Calculated properties

At the ωB97X-D3(BJ) level, the gas-phase ligand exchange Ni(acac)2 + Al(CH3)2Cl → Ni(acac)Cl + Al(acac)(CH3)2 (acac: acetylacetonate) (remark: a ground state's spin is unsure) shows a relative entropy of the step-2-of-2 transition state with respect to the separated reactants at 298 K and 1 bar, triplet pathway of -231.6 J/(mol K) and a ΔZPE‡ of step 2 of 2, triplet, vs. separated reactants of 8.1 kJ mol⁻¹.
At the DD-PBE0 on HSE06 geometries level, the Zr-Y pair (Zr_Hf–Y_Hf) in monoclinic HfO2 (charge 0, spin 1/2, about C1 symmetry, nucleus: O with 2 Hf at 2.14 to 2.16 Å and 1 Y at 2.37 Å, with the most spin) shows an isotropic hyperfine interaction with the oxygen-17 nucleus of -41.1 MHz, a ¹⁷O anisotropic hfi parameter (A∥ − a)/2 of -116 MHz, an oxygen-17 quadrupole coupling constant (QCC) of -13.9 MHz and a N↑ − N↓ in the atom's Voronoi cell of 0.775 electrons.
According to r2SCAN, B in an interstitial position (B_i) in HfC [#225] (ground-state configuration, B adjacent to 3 C and 1 Hf) (remark: rough, from a coarse k-mesh) has a defect relaxation volume of 7.4 Å3.
At the r2SCAN level, the Σ7 (321)[-111] symmetric tilt grain boundary in fcc Cu (uniaxial tension normal to the boundary at 0 K, in-plane lattice fixed, 50-site bicrystal, narrowest width 4.4 Å, boundary spacing 12 Å, 450 eV plane-wave cutoff, strain relative to the clean bicrystal's length) (remark: not fully relaxed) shows a radius of the largest cavity at a strain of 15%, from its centre to the nearest nucleus of 2.9 Å and a maximum relative lateral slip of neighbor atoms at 15% strain of 1.3 Å.